With DFT-HSE06, we obtain for substitutional I on the As site in zinc-blende BAs a nearest-neighbour I–B distance, charge state +1 of 2.28 angstrom, an I displacement from the ideal lattice site, charge state +1 of 0.06 angstrom, a nearest-neighbour I–B distance, charge state 0 of 2.28 angstrom and an I displacement from the ideal lattice site, charge state 0 of 0.16 angstrom.